Computed values

| Formula | Space group | Case | Theory | Density of states N(E) averaged over approximately E_F ± 0.4 eV [states/eV per atom] |
|---|---|---|---|---|
| BaCuBiAs | P4/nmm | neutral As-on-Cu antisite, 32-atom cell | HSE06 | 0.428 |